Simulation summary

* diamond cubic silicon in Fd-3m, Ga-vacancy complex, charge 0, spin 1/2, about Cs symmetry, nucleus: Si with 4 Si at 2.35 to 2.37 Å, 5.95 Å from the atom with the most spin, mean of 2 alike: PBEsol on HSE06 geometries net spin within the atom's Voronoi cell 0.024 electrons
* dissociative ionization of gaseous POF3 into PF3 + O⁺ + 2 e⁻ by electron impact: ωB97M-V//ωB97X-D3(BJ) (remark: not checked against measurements) thermochemical onset at 0 K 19.22 eV